HSE gives O4 Sn1 W1 in Pnna, no. 52 ((100) in-plane biaxial strain of +1.5%) (remark: doubtful: two programs disagree under PBEsol) a calculated energy band gap of 2.49 eV. Experiment gives unstrained O4 Sn1 W1 (α (orthorhombic), Pnna) a band gap of 1.7 eV (indirect, approximate).